Benchmark for CsCl-type CsI (Pm-3m)

### Static dielectric constant
| source | value | notes |
|---|---|---|
| r²SCAN+rVV10 | 6.31 | calculated |
| RPBE | 14.8 | calculated |
| revPBE+D3 | 7.87 | calculated |
| r²SCAN0 | 7.01 | calculated |
| PBE0 | 8.43 | calculated |
| r²SCAN | 7.05 | calculated |
| LDA | 6.99 | calculated |
| HSE | 8.55 | calculated |
| r²SCAN+D3 | 6.61 | calculated |
| r²SCANh | 7.11 | calculated |
| HSEsol | 7.5 | calculated |
| GGA-PBE | 9.275 | calculated |
| GGA-PBEsol | 7.735 | calculated |
| r²SCAN+D4 | 6.78 | calculated |
| measured | 6.59 | - |
| measured | 6.31 | - |
| measured | 6.49 | temperature doubtful, printed as about 20 K |

### Electron mass
| source | value | notes |
|---|---|---|
| MS2 | 0.312 m_e | calculated |
| r²SCAN+rVV10 | 0.55 m_e | calculated |
| PBEsol+D3(BJ) | 0.46 m_e | calculated |
| r²SCAN | 0.299 m_e | calculated |
| GGA-PBE | 0.289 m_e | calculated |
| SCAN | 0.296 m_e | calculated |
| optB88-vdW | 0.275 m_e | calculated |
| GLLB-SC | 0.32 m_e | calculated |
| PBEsol+SOC | 0.279 m_e | calculated |
| LDA | 0.263 m_e | calculated |
| AM05 | 0.29 m_e | calculated |
| GGA-PBEsol | 0.272 m_e | calculated |
| measured | 0.42 m_e | CsCl type, band mass, not polaron mass |
| measured | 0.96 m_e | CsCl type, polaron mass |

### Electronic dielectric constant
| source | value | notes |
|---|---|---|
| r²SCAN with spin-orbit coupling, by independent particles and with the shift to HSE06's gap, on the r²SCAN+rVV10 structure | 3.37 | calculated |
| PBE0 | 3.03 | calculated |
| r²SCAN+rVV10 with independent particles and HSE06's gap, on the r²SCAN+rVV10 structure | 3.37 | calculated |
| r²SCAN, on the r²SCAN+rVV10 structure | 3.2 | calculated |
| HSE | 3.03 | calculated |
| HSEsol | 3.22 | calculated |
| r²SCAN | 3.2 | calculated |
| LDA | 3.707 | calculated |
| GGA-PBE | 3.195 | calculated |
| GGA-PBEsol | 3.5 | calculated |
| r²SCAN+rVV10 shifted to the HSE06 gap | 3.37 | calculated |
| r²SCAN, on the r²SCAN+D4 structure | 3.13 | calculated |
| r²SCAN+rVV10 with independent particles and G0W0's gap, on the r²SCAN+rVV10 structure | 3.06 | calculated |
| BLYP | 2.95 | calculated |
| measured | 3 | CsCl type, infrared reflectivity oscillator fit |
| measured | 3.03 | CsCl type |
| measured | 3.09 | low temperature |